Calculated properties

compound, case, functional, remark, reaction energy from the separated reactants to the adsorbed products [eV]
bare TiN(100) slab, "reaction [C4H9S]* + TiI4 → I* + [C4H9S]TiI3* at a full inhibitor layer of butanethiol (bound by BuSH → C4H9S* + ½ H2; 5.6 per nm²), less one molecule per cell,, 1.78 nm² cell", optB88-vdW//r2SCAN+rVV10, not checked against measurements; in the adsorbed product the ligand only bridges to the surface; other bonds change too; the reference layer relaxed to a lower form, 0.84